In-Ga-O in the amorphous phase (In:Ga at. ratio 1:5), Ga atom (bonded to 4 O; 3.79 Å from the defect) at an O vacancy (charge +2; the missing O was bonded to 3 Ga; nearest metals Ga at 1.8 Å, Ga at 1.9 Å, Ga at 3.3 Å, Ga at 3.5 Å and Ga at 3.6 Å) by LAK on r²SCAN geometries (remark: such values missed their lab check; a learned potential made the glass; includes a lasting rearrangement of the glass) => quadrupole coupling C_Q of ⁷¹Ga 24.0 MHz